First-principles data

Molybdenum-site manganese in TaMoSi (P-62m, #189) (sublattice concentration 1/9) was studied in DFT (PBEsol), where its energy of substitution equals 0.00 eV.

A neutral niobium vacancy defect (site 1 of 4) in Nb2AsP (P1, #1) (24 atoms per supercell, pure elements as reference) was studied in r2SCAN meta-GGA, where its E_form equals 4.19 eV.

ZrSnPt3Se10 (P3m1) was studied in GFN1-xTB (tight binding) (remark: doubtful: it relaxed to a cell whose proportions differ from the given one's by over 8%), where its density of electronic states g(E) within roughly 0.4 eV on either side of the Fermi level equals 0.541 states/eV per atom.

Ba3SrO8 (Immm, #71) was studied in HSE06 hybrid DFT (remark: doubtful: the cell and its end members may not have kept one structure), where its energy relative to the composition-weighted average of BaO2 and SrO2 in their I4/mmm forms equals 12.71 meV per atom.